Simulation summary

Q: What does r²SCAN give for ScPdPt2 [P4/mmm]?
A: The Fermi-level density of states g(E_F) in the presence of SOC is 0.77 per eV per atom.

Task: estimate the r²SCAN result for Sr2Pt3CuZn4 [P-4m2].
Answer: Fermi-level density of states g(E_F) in the presence of SOC 0.34 per eV per atom

Task: estimate the r²SCAN result for tetragonal Rh2HfMg [No. 123].
Answer: Fermi-level density of states g(E_F) in the presence of SOC 0.26 per eV per atom and cohesion energy calculated with SO coupling 5.45 eV/atom

Task: estimate the r2SCAN+rVV10 result for Y4SnTe2Se [P2/m].
Answer: Fermi-level density of states g(E_F) in the presence of SOC 0.37 per eV per atom